DFT results

With DD-PBE0 on HSE06 geometries, we obtain for Ge on La's site next to N on O's site in hexagonal La2O3 in P-3m1 (charge +1, spin 1/2, on the O site with 4 La at a mean 2.39 Å, about C1 symmetry, nucleus: La with 6 O at 2.36 to 2.69 Å and 1 N at 2.73 Å, 2.73 Å from the atom with the most spin) (remark: this charge is never the stable one; the isotropic part lacks core polarization) an isotropic part of the ¹³⁹La hyperfine tensor of 39.2 MHz and a lanthanum-139 axial hyperfine parameter b (with A∥ = a + 2b) of 15.5 MHz.